Computed values

Task: estimate the r2SCAN+rVV10 result for a free-standing (111) film of 5 cation layers cut from polar orthorhombic (Pca21) ZrO2 (polar axis c, with 1 HCl taken up on each face per 46 Å² cell) (remark: not checked against measurements; it may have no barrier to the lower form; only metastable).
Answer: bulk-referenced out-of-plane strain between cation planes 1 and 2 (labeled from the face with positive bound polarization charge) 1.7 %, bulk-referenced out-of-plane strain between cation planes 2 and 3 (labeled from the face with positive bound polarization charge) 1.0 %, bulk-referenced out-of-plane strain between cation planes 3 and 4 (labeled from the face with positive bound polarization charge) 1.0 % and bulk-referenced out-of-plane strain between cation planes 4 and 5 (labeled from the face with positive bound polarization charge) 0.4 %